Simulation summary

Q: What does r2SCAN give for MnAlPa₂O₈ [No. 12]?
A: The ΔE_hull is 134 meV/atom, the atomisation energy per atom is 6.76 eV atom⁻¹, the crystal density is 7.35 g/cc and the spin-orbit-corrected formation energy per atom is -3.252 eV atom⁻¹.

Q: What does r2SCAN+rVV10 give for AuGaTe₂ [No. 72]?
A: The Au 5d PDOS per atom integrated over occupied states is 9.8, the occupied Au 5d band center relative to the Fermi level is -3.30 eV, the Ga 4s PDOS per atom integrated over occupied states is 1.2, the occupied Ga 4s band center relative to the Fermi level is -6.84 eV, the Ga 4p PDOS per atom integrated over occupied states is 1.9 and the Te 5s PDOS per atom integrated over occupied states is 1.7.

Q: What does r2SCAN give for Y3Mg3Ir2Pt [P-62m]?
A: The Y 4d PDOS per atom integrated over occupied states is 2.2, the occupied Y 4d band center relative to the Fermi level is -2.57 eV, the Ir 5d PDOS per atom integrated over occupied states is 8.4, the occupied Ir 5d band center relative to the Fermi level is -2.43 eV, the Pt 5d PDOS per atom integrated over occupied states is 9.3 and the occupied Pt 5d band center relative to the Fermi level is -3.65 eV.

Q: What does r2SCAN give for Ba₂Pd₄ZnGe₃ [No. 115]?
A: The bandwidth of hyperbolic dispersion is 0.00 eV and the average interband contribution to Im(ε) in the 800–2500 nm range is 36.

Task: estimate the r2SCAN result for Cs3Cu5O4 [P21/c].
Answer: average net Bader charge per Cs atom 0.81 e, average net Bader charge per Cu atom 0.46 e and average net Bader charge per O atom -1.18 e

Q: What does r2SCAN give for YScAl [No. 63] (remark: metallic, and in good metals electrons carry most of the heat)?
A: The B/G is 1.56, the longitudinal sound velocity v_L is 5.64 km s⁻¹, the transverse sound velocity is 3.32 km s⁻¹, the v_m is 3.68 km s⁻¹, the T_D is 379 K and the κ_L,min is 0.82 W m⁻¹ K⁻¹.

Task: estimate the r2SCAN result for Pd₂Ge₃ [No. 62].
Answer: optical dielectric constant (real part, 633 nm) 0.53 and optical dielectric constant (imaginary part, 633 nm) 28

Q: What does r2SCAN give for BaPt₅Ge₃ [No. 63]?
A: The reflectance (λ = 450 nm) is 46 %, the reflectance (λ = 550 nm) is 50 %, the reflectance (λ = 633 nm) is 52 % and the reflectance (λ = 650 nm) is 53 %.